Computed values

crystal	symmetry	system	theory	remark	result
Ge on Si's site near the interface of HfO2/SiO2 on Si(001)	-	1.2 Å into the amorphous SiO2 from interface 2, the first interface of SiO2 with HfO2, at a site bonded to 4 O	HISS	one site in one model; one charge is only metastable; includes a wider rearrangement of the stack; the same calculation in HSE06 missed its lab check	0/-1 CTL with respect to the VBM of Si 1.82 eV
a CuInP2S6-type monolayer of CuGaP2Se6 in its polar form	-	the polar form is taken with its dipole pointing up, in an applied vertical field D/ε0, positive upward, atoms held fixed, steps are vacuum above minus below, without the applied field's own drop	DFT-PBEsol	not checked against measurements	dipole potential step at E_ext = -2 V/nm -770.2 mV; dipole potential step at E_ext = -1 V/nm -219.3 mV; dipole potential step at E_ext = -0.4 V/nm 111.5 mV; dipole potential step at E_ext = 0 V/nm 331.8 mV; dipole potential step at E_ext = 0.4 V/nm 552.2 mV; dipole potential step at E_ext = 1 V/nm 882.7 mV
monoclinic hafnium(IV) oxide	P2_1/c	tantalum-for-hafnium substitution next to an aluminum-for-hafnium substitution, charge -1, spin 1/2, about C1 symmetry, nucleus: Hf with 7 O at 2.03 to 2.25 Å, 3.38 Å from the atom with the most spin	r2SCAN on HSE06 geometries	hardly checked against measurements for such a metal; the isotropic part lacks core polarization	isotropic hyperfine coupling constant of ¹⁷⁷Hf 22.8 MHz; axial part (A∥ − A_iso)/2 of the ¹⁷⁷Hf hyperfine tensor -0.42 MHz
zinc-blende ZnS	-	scandium-for-zinc substitution	DFT-r2SCAN	-	no. of unpaired e⁻ (charge +1) 0.0; no. of unpaired e⁻ (charge 0) 1
α-aluminum(III) oxide	-	rhenium-for-aluminum substitution, charge +2, spin 1, about C1 symmetry, nucleus: O with 3 Al at 1.91 to 2.10 Å and 1 Re at 1.99 Å, 1.99 Å from the atom with the most spin	DFT-HSE06	-	isotropic hyperfine parameter a for ¹⁷O -1.84 MHz; ¹⁷O anisotropic HFCC A_aniso (A∥ = A_iso + 2A_aniso) -3.69 MHz; ¹⁷O quadrupole coupling constant 3.38 MHz; asymmetry parameter η 0.40; N↑ − N↓ in the atom's Voronoi cell 0.050 electrons; l = 1 component of the spin population in the atom's PAW sphere 0.022 electrons
a-InGaO (In:Ga = 1:2)	-	mean spectrum of 8 random O atoms, defect-free, melt-quenched sample 7, broadened by 1 eV, energy scale aligned to the experimental peak of ZnO	LAK with a full core hole on r2SCAN geometries	such values missed their lab check; a learned potential made the glass	O K-edge absorption onset at a cross section of 0.25 Mb 532.40 eV; O K-edge XAS intensity-weighted average energy (IWAE, 528–548 eV) 538.70 eV; energy of the absorption maximum in the single-peaked O K-edge spectrum 534.4 eV
tin-doped cubic BN (space group F-43m), 1.56% B-site substitution, 1.3×10²¹ cm⁻³	-	periodically repeated neutral dopants, lattice constants fixed at the undoped r2SCAN values, no SOC	TASK on r2SCAN geometries	the same calculation in HSE06 missed its lab check	calculated doping-induced band gap change between the host-like band edges -0.112 eV
Nb(CH3)3Cl2* → Nb(CH3)2Cl2* + CH3* on Cl-precovered, Si-terminated NbSi2(10-12) (7.8 Cl/nm²)	-	supercell area of 1.53 nm²	r2SCAN+rVV10//rev-vdW-DF2	the same calculation in rev-vdW-DF2 missed its lab check on clean surfaces' barriers; the surface itself rearranges; an adsorbed state may be short-lived; the layer has a lower arrangement that the search missed; DFT didn't follow the whole path	forward barrier Ea,fwd, referenced to the adsorbed reactant 0.63 eV
hydroxylated α-cristobalite SiO2(101) (single silanols, 4.9 OH/nm²)	-	band of the bend of OH bonded to B (mixed with the Si-O stretch of O bonded to B and Si; B-O stretch of O bonded to B and Si; the highest in wavenumber of 3 such; one mode per cell) at the reacting site before the step B-O-H* + Hf(NMe2)4 → B-O-Hf(NMe2)3* + HNMe2 (earlier: BCl3 binds at O-H and loses Cl as HCl, then H2O replaces the grafted group's Cl with OH, releasing HCl (twice)), 1.6 nm² surface cell	r2SCAN+rVV10	such values missed their lab check in r2SCAN+rVV10	harm. freq. 1102 cm^-1; vibrational wavenumber in the harmonic approximation with hydrogen exchanged for deuterium 1059 cm^-1
a bilayer of PtSSe (S-Pt-Se from the bottom) on GaS midway between AbbA BcA and AbbA CaB stacking	-	sites lettered from the bottom, anions in capitals, strained to a common lattice	HSE06-D3(BJ) on r2SCAN+rVV10 geometries	not checked against measurements	electrostatic potential jump from the vacuum below to the vacuum above 669.2 mV
a-In–Ga–Zn–O with cation ratio In:Ga:Zn = 2:1:1	-	O atom (bonded to 2 In and 2 Ga; 3.11 Å from the defect) at an O vacancy (charge +2; the missing O was bonded to 2 In, 1 Ga and 1 Zn; nearest metals In at 2.1 Å, Ga at 2.4 Å, In at 2.7 Å, Zn at 2.7 Å and In at 3.5 Å)	HSE06 on r2SCAN geometries	such values missed their lab check; a learned potential made the glass	C_Q(¹⁷O) 3.43 MHz
amorphous In-Ga-Zn oxide (In:Ga:Zn = 5:1:6)	-	O atom (bonded to 1 In and 3 Zn; 3.56 Å from the defect) (the lower in shift of 2 such) at interstitial H (charge -1; as a hydroxyl; nearest metals Zn at 2.3 Å, Zn at 2.6 Å, In at 2.7 Å, In at 2.9 Å and In at 2.9 Å)	DFT-r2SCAN	not checked against measurements; a learned potential made the glass; it may ionize in a larger cell; metals trap two of the electrons, and in HSE06 such forms are almost never as stable as charge +1; includes a lasting rearrangement of the glass; without the cell's charged background, about 0.2 eV higher per unit of positive charge; with the core hole its sign may differ	initial-state oxygen 1s core-electron binding energy minus its mean value in the film without defects -0.16 eV; initial-state O 1s core-level shift (CLS) from the same atom's binding energy in the pristine structure -0.08 eV
monoclinic zirconium(IV) oxide	P2_1/c	baddeleyite lattice, a < b < c, β = 99°, stretched along [001], other σij = 0	HSE06 on r2SCAN geometries	on a coarse k-mesh that may miss the band edges	energy gap Eg at the strain of maximum r2SCAN stress 5.56 eV
a-In–Ga–Zn–O with cation ratio In:Ga:Zn = 10:1:1	-	In atom (bonded to 5 O; 2.62 Å from the defect) at interstitial H (charge -1; as H on metal; nearest metals In at 1.8 Å, In at 2.6 Å, In at 2.9 Å, In at 3.0 Å and In at 3.1 Å)	DFT-r2SCAN	such values missed their lab check, which had only other elements; a learned potential made the glass; the structure isn't a minimum in HSE06; usually not the lowest form at this charge	¹¹⁵In quadrupolar coupling constant C_Q -162 MHz; electric field gradient asymmetry parameter 0.41
the reaction HCOOH* → CHOH* + O* on Mo(110) precovered with 1.7 C6H6 per nm²	-	1.75 nm² cell	harmonic transition-state theory on rev-vdW-DF2	this method missed its lab check on clean surfaces' barriers; the barrier may be too high, as the path starts above the reactants' lowest state; any barrier to entering the layer is left out	log10 of the reactive sticking coefficient at 300 °C, neglecting site blocking by the layer 0.0
alpha-quartz germanium(IV) oxide	P3_121	manganese-for-germanium substitution, μi = μi(pure element) for every species	DFT-HSE06	a hybrid suits this metal reservoir poorly; not checked against measurements	ΔHf (EF = E_VBM + Eg/2) 1.28 eV; preferred defect charge q with the electron chemical potential at mid-gap 0.00 e; formation energy at the VBM for charge state +1 -0.71 eV; formation energy at the VBM for charge state 0 1.28 eV; formation energy at the VBM for charge state -1 4.74 eV; formation energy at the VBM for charge state -2 10.06 eV